{"compound": "amorphous In-Zn oxide (In:Zn = 1:3)", "system": "Zn atom (bonded to 4 O at 1.89 to 2.07 Å), defect-free, quenched sample 5", "method": "HSE06 on r2SCAN geometries", "remark": "such values missed their lab check; a learned potential made the glass; the sign means little, as η is near 1", "quadrupole coupling C_Q of ⁶⁷Zn [MHz]": 19.9}
{"compound": "amorphous indium gallium zinc oxide with an atomic ratio of In:Ga:Zn = 2:1:3", "system": "Zn atom (bonded to 4 O and 1 H; to 4 O without the defect; 1.92 Å from the defect) at interstitial H (charge -1; as H on metal; nearest metals Zn at 1.5 Å, Zn at 1.8 Å, Zn at 1.9 Å, Zn at 2.9 Å and Zn at 3.4 Å)", "method": "LAK on r2SCAN geometries", "remark": "such values missed their lab check; a learned potential made the glass; usually not the lowest form at this charge; includes a lasting rearrangement of the glass", "quadrupole coupling C_Q of ⁶⁷Zn [MHz]": 17.1}
{"compound": "amorphous Ga-Zn-O with Ga:Zn = 1:5", "system": "Zn atom (bonded to 4 O; 3.92 Å from the defect) at interstitial H (charge +1; as a hydroxyl; nearest metals Zn at 2.3 Å, Zn at 2.3 Å, Zn at 2.5 Å, Zn at 2.6 Å and Zn at 2.6 Å)", "method": "HSE06 on r2SCAN geometries", "remark": "such values missed their lab check; a learned potential made the glass", "quadrupole coupling C_Q of ⁶⁷Zn [MHz]": 26.6}
{"compound": "amorphous In-Zn-O with In:Zn = 1:5", "system": "Zn atom (bonded to 4 O at 1.93 to 2.07 Å), non-defective cell, melt-quench realization 5", "method": "HSE06 on r2SCAN geometries", "remark": "such values missed their lab check; a learned potential made the glass", "quadrupole coupling C_Q of ⁶⁷Zn [MHz]": -20.4}